DFT results

Compound & Symmetry & System & Theory & Remark & Result \\
\hline
ordered In$_{0.125}$Ga$_{0.625}$Al$_{0.25}$N & I-4m2 & ε$_{biax}$ = -0.5% in the (001) plane & GGA-PBEsol & - & mean electron effective mass 0.19 m_e \\
LuTa$_{3}$O$_{9}$ & P2$_{1}$/m & ε$_{biax}$ = -1.5% in the (100) plane & r²SCAN & - & longest distance from Lu to its first shell of neighbours 2.488 Å; strain normal to the (100) plane 1.048 % \\
ordered Sn$_{0.5}$Ge$_{0.5}$Se & R-3m & uniaxially strained by +3.6% along [11-20] & GGA-PBE & - & calculated band gap 0.0 eV \\
ordered Mg$_{0.5}$Cd$_{0.5}$Se & R3m & - & SevenNet-0+D3(BJ) (machine-learned potential) & - & volume 27 Å³/atom \\
PtRu5 & Pmmm & - & PET-OMat-S (machine-learned potential) & - & formation energy 0.1 eV/atom \\
ordered AlP$_{0.5}$As$_{0.5}$ & P3m1 & - & PBE+D4 & without LO-TO splitting & highest zone-center phonon frequency 423 cm-1 \\
TiSi$_{2}$C$_{3}$ & P3m1 & - & rVV10 & doubtful: it includes the strain energy of another functional's geometry & formation energy -0.1 eV/atom \\
Ba3Sn2TiO9 & P4/mmm & +1.6% biaxial strain in the (100) plane & BLYP & - & calculated smallest direct gap 1.243 eV \\
Co$_{4}$Cu & Cm & uniaxially strained by -2% along [100] & SevenNet-0 (machine-learned potential) & - & energy relative to the unstrained cell 2.345 meV/atom; uniaxial stress, positive in tension -3.446 GPa \\
MoReSe$_{4}$ & - & sheet, with the lattice vectors of MoReS$_{4}$ & GGA-PBE & - & work function 4.2 eV \\
NaLiNb2O6 & R3 & -1% biaxial strain in the (0001) plane & r²SCAN & - & hole mass (harmonic mean over directions) 2.368 m_e \\
BaCaRe2H18 & P-3m1 & - & HSE06 & - & calculated smallest direct gap 4.673 eV \\
ordered Hg$_{0.5}$Mg$_{0.5}$Se$_{0.5}$Te$_{0.5}$ & R3m & - & GGA-PBE & - & calculated smallest direct gap 0.195 eV \\
Co$_{3}$Ge$_{2}$ & P-6m2 & uniaxial strain ∥ [0001]: +1.5%, transverse dimensions constant & optB88-vdW & - & net magnetic moment 0.4 μB/atom \\
Mg6LuHf & P-6m2 & - & PET-OMAD-S (machine-learned potential) & - & lowest optical phonon at the zone centre (negative if imaginary) 58.68 cm⁻¹ \\
InAlN2 & P3m1 & - & r²SCAN+D3(BJ) & - & lowest optical phonon at the zone centre (negative if imaginary) 150.3 cm⁻¹; mean electronic relative permittivity 5.573; long-wavelength refractive index (mean over directions) 2.361 \\